crystal & symmetry & system & method & remark & energy of substitution [eV] \\
\hline
ordered WS$_{0.25}$Se$_{1.5}$Te$_{0.25}$ & P3m1 & I$_{\mathrm{Te}}$ defect, substitution level 1/4 & rev-vdW-DF2 & - & 0.84 \\
distrontium cuprate (Sr$_2$CuO$_3$) & Immm & Ag$_{\mathrm{Sr}}$ defect, substitution level 1/10 & r2SCAN & - & 5.64 \\
MgZnO2 & Pmc21 & N substituting for O (next to 3 Mg and 1 Zn), 1 in 16 & HSE06 & doubtful: it includes the strain energy of another functional's geometry & 5.81 \\
AgGaSc$_2$ & Fm$\bar{3}$m & Pt$_{\mathrm{Ga}}$ defect, substitution level 1/8 & PBEsol & - & -1.17 \\
CaMg4Rh & Pmma & Cd substituting for Mg (6-fold site), 1 in 16 & rVV10 & doubtful: it includes the strain energy of another functional's geometry & -0.01 \\
Rb2ZrCl2I4 & C2/m & Nb substituting for Zr, 1 in 4 & PBEsol & - & 2.71 \\
ZrS & P4/nmm & Bi substituting for Zr, 1 in 16 & PET-OMAD-S (machine-learned potential) & - & 3.70 \\
Al$_2$CS & P$\bar{4}$m2 & Zn$_{\mathrm{Al}}$ defect, substitution level 1/16 & r2SCAN & doubtful & 2.60 \\
Al$_5$CdGa$_5$O$_{16}$ & Cm & Ge$_{\mathrm{Ga}}$ defect (site 3 of 4), substitution level 1/5 & MACE-MPA-0 (machine-learned potential) & - & 1.69 \\
YAu2Ga2 & I4/mmm & Li substituting for Ga, 1 in 10 & PET-OMAD-S (machine-learned potential) & - & -0.16 \\
2H-NbS2 & P63/mmc & Sr substituting for Nb, 1 in 8 & LDA & doubtful: it includes the strain energy of another functional's geometry & 2.83 \\
ordered Ta$_{0.75}$Nb$_{0.25}$Mo & P4/mmm & Hf$_{\mathrm{Nb}}$ defect, substitution level 1/4 & PBEsol & - & 0.29 \\